First-principles data

tetragonal Ca3LaSn12 (space group P4/mmm, no. 123), neutral antisite Sn on the Ca sublattice (Sn_Ca) (site 2 of 2), 32-atom host supercell; DFT-r2SCAN; mean outward relaxation of the nearest neighbours around the defect: -0.038 angstrom; maximum atomic displacement in the host lattice: 0.106 angstrom
As₂Cd₂KRb (space group #164), neutral K-on-Rb antisite, 24 atoms per supercell; DFT-r2SCAN; mean outward relaxation of the nearest neighbours around the defect: -0.026 angstrom; maximum atomic displacement in the host lattice: 0.039 angstrom
tetragonal CrSnO4 (space group I-4m2, no. 119), neutral Sn monovacancy (V_Sn), 30-atom host supercell; DFT-PBEsol; mean outward relaxation of the nearest neighbours around the defect: 0.174 angstrom; maximum atomic displacement in the host lattice: 0.485 angstrom
triclinic Sc5SbTe5 (space group P-1, no. 2), neutral Te monovacancy (V_Te) (site 2 of 3), 33-atom host supercell; DFT-r2SCAN; mean outward relaxation of the nearest neighbours around the defect: 0.045 angstrom; maximum atomic displacement in the host lattice: 0.082 angstrom
cubic MgPtTe (space group F-43m, no. 216), neutral antisite Mg on the Pt sublattice (Mg_Pt), 24-atom host supercell; DFT-r2SCAN; mean outward relaxation of the nearest neighbours around the defect: 0.141 angstrom; maximum atomic displacement in the host lattice: 0.300 angstrom
hexagonal CaCu2Zn9 (space group P6/mmm, no. 191), neutral Zn monovacancy (V_Zn) (8-fold site), 36-atom host supercell; DFT-r2SCAN; mean outward relaxation of the nearest neighbours around the defect: -0.066 angstrom; maximum atomic displacement in the host lattice: 0.289 angstrom
monoclinic In3Ga5P7As (space group Cm, no. 8), neutral antisite P on the Ga sublattice (P_Ga) (site 2 of 5), 32-atom host supercell; DFT-r2SCAN; mean outward relaxation of the nearest neighbours around the defect: -0.008 angstrom; maximum atomic displacement in the host lattice: 0.229 angstrom
ZnAl4GeN6 (space group Cm), neutral N vacancy (site 3 of 4), 36-atom cell; DFT-r2SCAN; mean outward relaxation of the nearest neighbours around the defect: -0.032 angstrom; maximum atomic displacement in the host lattice: 0.077 angstrom
monoclinic ZrTi5C6 (space group C2/m, no. 12), neutral C monovacancy (V_C) (site 1 of 2), 36-atom host supercell; DFT-r2SCAN; mean outward relaxation of the nearest neighbours around the defect: 0.091 angstrom; maximum atomic displacement in the host lattice: 0.116 angstrom
hexagonal BaLaPt8B2 (space group P6/mmm, no. 191), neutral Pt monovacancy (V_Pt) (6-fold site), 36-atom host supercell; DFT-r2SCAN; mean outward relaxation of the nearest neighbours around the defect: 0.015 angstrom; maximum atomic displacement in the host lattice: 0.131 angstrom
trigonal Pt5S3Se6Te (space group P3m1, no. 156), neutral antisite Se on the S sublattice (Se_S) (site 3 of 3), 45-atom host supercell; r²SCAN+D3(BJ); mean outward relaxation of the nearest neighbours around the defect: 0.053 angstrom; maximum atomic displacement in the host lattice: 0.066 angstrom
orthorhombic Nb11W (space group Immm, no. 71), neutral Nb monovacancy (V_Nb) (site 4 of 5), 36-atom host supercell; DFT-r2SCAN; mean outward relaxation of the nearest neighbours around the defect: -0.112 angstrom; maximum atomic displacement in the host lattice: 0.144 angstrom